Calculated properties

- pristine cobalt (0001) substrate, surface Co atom (bonded to 9 Co, and to Cl of the adsorbate; 0.1 Å above the adsorbate-free surface's top heavy atom; one of 4 alike) beside intact adsorbed HfCp2Cl2, adsorption density 1.19 nm⁻²: RPBE ΔSCF on r2SCAN+rVV10 geometries (remark: its lab check passed, but had no case like this; about the mean of a spin-split line) Co 2p3/2 binding energy shift relative to the substrate peak -0.21 eV
- pristine CoSi₂(111) terminated by a complete Si–Co–Si triple layer, surface Co atom (bonded to 7 Si, and to Nb of the adsorbate; 0.6 Å below the adsorbate-free surface's top heavy atom; one of 3 alike) beside reacted NbCl5 (split into Cl3Nb (on Co and Si) and 2 × Cl (on Si)), adsorption density 0.91 nm⁻²: PBEsol ΔSCF on r2SCAN+rVV10 geometries (remark: its lab check passed, but had no case like this; other products may be lower) Co 2p3/2 binding energy shift relative to the substrate peak -0.15 eV
- pristine rhodium (111) substrate, Co atom (in C5H5Co; bonded to 5 C, and to 3 Rh of the surface) of the adsorbed product of the step Co(C5H5)(CO)* → Co(C5H5)* + CO* (earlier: CoCp(CO)2 dissociates at its bond to CO), adsorption density 1.01 nm⁻²: r2SCAN ΔSCF on r2SCAN+rVV10 geometries (remark: not checked against measurements; may be in another magnetic state; the product may have lower forms; less sure for a transition metal in a compound) core-level Co 2p3/2 binding-energy shift (relative to Co bonded to 7 C in gaseous CoCp(CO)2, after adding the adsorbate-free surface's work function) -3.04 eV, initial-state part of the Co 2p3/2 shift (relative to Co bonded to 7 C in gaseous CoCp(CO)2, after adding the adsorbate-free surface's work function) 0.35 eV, final-state (screening) part of the Co 2p3/2 shift (relative to Co bonded to 7 C in gaseous CoCp(CO)2, after adding the adsorbate-free surface's work function) -3.39 eV
- pristine iridium (111) substrate, Co atom (bonded to 4 C, and to 2 Ir of the surface) of intact adsorbed dicobalt hexacarbonyl tert-butylacetylene, adsorption density 0.63 nm⁻²: PBEsol ΔSCF on r2SCAN+rVV10 geometries (remark: not checked against measurements; partly dissociated, with a bond stretched by over 18%; at best metastable, as a reacted form is lower; less sure for a transition metal in a compound) core-level Co 2p3/2 binding-energy shift (relative to Co bonded to 5 C and Co in gaseous CCTBA, after adding the adsorbate-free surface's work function) -2.34 eV
- (0001) surface of β-Si₃N₄ with NH₂ and NH coverages of 6.0 and 6.0 nm⁻², Co atom (in a molecule with no bond to the surface; bonded to 5 C and Co; one of 2 alike) of intact adsorbed dicobalt hexacarbonyl tert-butylacetylene, adsorption density 0.67 nm⁻²: r2SCAN ΔSCF on r2SCAN+rVV10 geometries (remark: not checked against measurements; less sure, as electrons probably drifted into a level that the hole pulls down; less sure for a transition metal in a compound) core-level Co 2p3/2 binding-energy shift (relative to Co bonded to 5 C and Co in gaseous CCTBA) -1.01 eV, final-state (screening) part of the Co 2p3/2 shift (relative to Co bonded to 5 C and Co in gaseous CCTBA) -0.79 eV
- pristine platinum (111) substrate, Co atom (in C11H10Co2O5; bonded to 4 C, and to 2 Pt of the surface) of the adsorbed product of the step CCTBA → CO* + C11H10Co2O5* (CCTBA dissociates at its Co-C bond), adsorption density 0.94 nm⁻²: PBEsol ΔSCF on r2SCAN+rVV10 geometries (remark: not checked against measurements; the program warned about the relaxation's electronic state; the product may have lower forms; less sure for a transition metal in a compound) core-level Co 2p3/2 binding-energy shift (relative to Co bonded to 5 C and Co in gaseous CCTBA, after adding the adsorbate-free surface's work function) -2.10 eV
- clean m-HfO₂(1̄11), Co atom (bonded to 5 C and Co; one of 2 alike) of intact adsorbed dicobalt hexacarbonyl tert-butylacetylene, adsorption density 0.76 nm⁻²: PBEsol ΔSCF on r2SCAN+rVV10 geometries (remark: not checked against measurements; at best metastable, as a reacted form is lower; less sure for a transition metal in a compound) core-level Co 2p3/2 binding-energy shift (relative to Co bonded to 5 C and Co in gaseous CCTBA) -1.31 eV